Calculations on BiRhI6 (C2) (uniaxially strained by -2.25% along [100], zero transverse strain) with rVV10 (remark: without LO-TO splitting) yield a top optical phonon of 189 cm-1.
With HSE03, we obtain for Mg2Sc2Cu (I4/mmm) (remark: without LO-TO splitting) a top optical phonon of 266 cm-1.
With DFT (PBEsol), we obtain for Cs3Au2Br (Immm) (remark: without LO-TO splitting) a top optical phonon of 79 cm-1.
Calculations on Sc2AuIn (P4/mmm) (P = 2 GPa) with DFT (PBEsol) (remark: doubtful; without LO-TO splitting) yield a top optical phonon of 236 cm-1.
With PET-OMat-S (machine-learned potential), we obtain for MnRhPtIn (F-43m) (remark: without LO-TO splitting) a top optical phonon of 185 cm-1.
Calculations on LaTiZnGe2 (I-4m2) with PET-OMat-S (machine-learned potential) (remark: without LO-TO splitting) yield a top optical phonon of 266 cm-1.
With hybrid DFT (HSE06), we obtain for Ta2Co (I4/mcm) (-3% biaxial strain parallel to (001)) (remark: without LO-TO splitting) a top optical phonon of 317 cm-1.
Calculations on In3Al3P5As (Cm) (on the lattice of In3Al3P5Sb) with PET-OMat-S (machine-learned potential) (remark: without LO-TO splitting) yield a top optical phonon of 400 cm-1.